Simulation summary

When C24H30S2Se4 (P-1) is calculated with r2SCAN+rVV10, the mean electron mass is 34.00 m_e. We ran r2SCAN+rVV10 on Fr2PtBi2 (Cmcm) and found that its energy above hull is 0.0 meV/atom, its density is 8.45 g/cm³ and its formation energy with spin-orbit coupling is -0.408 eV/atom.